Computed values

1. cubic Y$_6$SnSiC$_2$ (space group Fm$\bar{3}$m): PET-MAD-S 1.6 (machine-learned potential) mean atomic volume 23 A^3/atom